Simulation summary

r2SCAN with HSE06 band edges predicts that a C dopant on an O site in La₅O₂NS₄ in C2/m, no. 12 (site 4i at 0.5 0 0.09) (remark: further charges may be stable) has a unpaired electrons (charge +3) of 1, a unpaired electrons (charge +2) of 0.00, a unpaired electrons (charge 0) of 0.00, a unpaired electrons (charge -1) of 1 and a unpaired electrons (charge -2) of 0.00.